compound  system  functional  Wiberg bond order between manganese and the coordinated ring nitrogen  lowest Mn–O(H2O) WBI  Mn–H₂O Wiberg bond order (highest value)
aqueous [Mn(CH2N5)(H2O)5]⁺  octahedral, sextet, ligand bound by 1 ring N; ligand, in any protonation state: 5-aminotetrazolate  ωB97M-V/SMD//B3LYP-D4 with no outer waters  0.20  0.14  0.16
[Mn(C2H3N3)(H2O)5]2+ (solvent: water)  octahedral, sextet, ligand bound by 1 ring N, protonated at ring N; ligand, in any protonation state: 1,2,4-triazole  ωB97M-V/SMD//B3LYP-D4 with no outer waters  0.19  0.14  0.15